Compound  Symmetry  Case  Functional  Remark  Result
(CH3)3CNH2 adsorbed on Rh(111) precovered with 9.9 F per nm²  -  1.01 nm² cell  rev-vdW-DF2  -  minimum bond length from adsorbed-species nitrogen to surface rhodium 2.13 angstrom; d_max(C-C) within the adsorbate 1.54 angstrom; internal C-N bond length of the adsorbate 1.51 angstrom
Si2N2O  Cmc2_1  nitrogen–oxygen defect pair (N_O–O_N), charge -1, spin 1/2, about C1 symmetry, nucleus: O with 2 Si at 1.62 Å, 3.5 Å from the atom with the most spin  r²SCAN on HSE06 geometries  this charge is never the stable one; in a test radical the isotropic part was over 25% off the all-electron value  ¹⁷O isotropic hyperfine coupling constant -9.51 MHz; electron–nuclear dipolar coupling constant T for ¹⁷O (A∥ = A_iso + 2T) -1.65 MHz
wurtzite GaN  -  zinc–fluorine defect pair (Zn_Ga–F_i), in its lowest form at each charge  r²SCAN  not checked against measurements  relaxation volume (charge state -1, electron reservoir at the VBM) 11.4 Å³; defect relaxation volume in charge state -1 at EF = E_CBM 5.7 Å³; sensitivity of the defect formation energy to biaxial tensile strain in the (001) plane, charge state -1, electron chemical potential at the VBM -135 meV/%; rate of change of the formation energy with uniaxial-stress tensile strain along [100], q = -1, Fermi energy at the valence band edge, lowest value over orientations -51 meV/%; max ∂E_form/∂ε for [100] uniaxial stress, tension positive, maximum taken over orientations, charge state q = -1, εF = VBM -43 meV/%
the reaction Mo((CH3)3CN)(N(CH3)2)2* → Mo(N(CH3)2)2* + (CH3)3CN* on Mo/Si-terminated tetragonal MoSi2(110)  -  -  r²SCAN+rVV10//rev-vdW-DF2  this method puts whole depositions too far uphill  reaction energy with each species adsorbed separately -0.66 eV